CuKSe in P6_3/mmc by mBJ -> theoretical band gap in mBJ 1.24 eV
CdPo in F-43m by mBJ -> theoretical band gap in mBJ 0.42 eV